Calculations on Ti6CoNi5 (C2/m) with r²SCAN yield a mean interatomic distance between cobalt and its 11 nearest neighbouring atoms of 2.665 Å and a mean interatomic distance between nickel and its 11 nearest neighbouring atoms of 2.652 Å.

With r²SCAN, we obtain for Nb4CoIr3 (Pm) a mean interatomic distance between cobalt and its 11 nearest neighbouring atoms of 2.748 Å and a mean interatomic distance between iridium and its 11 nearest neighbouring atoms of 2.775 Å.

Calculations on Zr4CoNiPt2 (Pm) with r²SCAN yield a mean interatomic distance between cobalt and its 11 nearest neighbouring atoms of 2.850 Å and a mean interatomic distance between nickel and its 11 nearest neighbouring atoms of 2.857 Å.